Task: estimate the rev-vdW-DF2 result for the band of the Si-O stretch of OH bonded to Si (mixed with the motion of the slab's own bonds; bend of OH bonded to Si; the higher in wavenumber of 2 such; 2 modes per cell) at the reacting site before the step O-MoCl4* + SiH4 → O-MoHCl3* + SiH3Cl (earlier: MoCl5 binds at O-H and loses Cl as HCl) on α-cristobalite SiO₂(101) with a single-silanol density of 4.9 nm⁻² (A_cell = 1.6 nm²).
Answer: mean length of the stretching bonds 1.637 Å